Calculated properties

Calculations on FePt2SbO8 (Imm2) with HSE06 (remark: without scattering by spins) yield a κ_lat (a axis, 300 K, HSE06 BTE) of 27.87 W/m-K, a lattice thermal conductivity κb at 300 K from HSE06 BTE calculations of 33.40 W/m-K, a lattice part of the thermal conductivity parallel to c at 300 K (Boltzmann transport theory, HSE06 hybrid DFT) of 44.05 W/m-K, a directionally averaged lattice thermal conductivity κL of the isotopically pure crystal at 300 K from the HSE06 phonon BTE of 35.43 W/m-K and a largest eigenvalue of the κl tensor at 300 K (HSE06 + BTE) of 44.05 W/m-K.

With HSE06, we obtain for FePr₂LiO₆ (P2₁/c) (remark: 4f levels left out) a calculated electronic band gap of 2.80 eV.

With HSE06, we obtain for Ga₆Mg₅O₁₄ (C2/m) a calculated direct band gap of 4.79 eV and a calculated E_gap with SO coupling of 4.73 eV.

Calculations on Bi₁₂Sn₇Sr₁₂K₄ (P4̄3n) with HSE06 yield a calculated electronic band gap of 0.80 eV.